First-principles data

[GW (G0W0@PBE)] Na2InScO4 (P-3m1): calculated band gap = 2.41 eV
[r2SCAN] zirconium pentatelluride (ZrTe₅), sheet, strained +1.6% along both in-plane axes: energy relative to the unstrained cell = 4.857 meV/atom, mean in-plane stress, positive in tension = 1.028 N/m
[PBE] Rh₄V₄Si₆Ge (I4/mmm): volume = 13.8 Å³ per atom
[PET-OMat-S (machine-learned potential)] FeRhAl2 (Fm-3m), on the lattice of LiRhAl2: shear modulus (Hill average) = 73.17 GPa, Young's modulus (Hill average) = 179.8 GPa, elastic constant C11 = 205.1 GPa, elastic constant C12 = 63.07 GPa, elastic constant C44 = 74.64 GPa, Poisson's ratio (Hill average) = 0.229